Calculated properties

O3-NaTiO2 (10-14) surface; LDA; work function: 2.07 eV
Y5NiBi2 (011) surface (Pnma), spin-restricted; PBEsol; work function: 3.35 eV
ScNbFeAl3 (11-20) surface (R3m); r2SCAN; work function: 4.29 eV
Au3Zn (Cmce), (101) surface; r2SCAN; work function: 4.89 eV
InGeTe2 (R-3m), (11-26) surface; r2SCAN+rVV10; work function: 4.42 eV
La3Ni2RuAl3 (10-10) surface (P-62m), spin-restricted; r2SCAN; work function: 2.61 eV
TiIrPt2 (P4/mmm), (221) surface; r2SCAN; work function: 4.88 eV
Y3Ni2RhSb3 (Pnma), (121) surface, no spin; r2SCAN; work function: 3.80 eV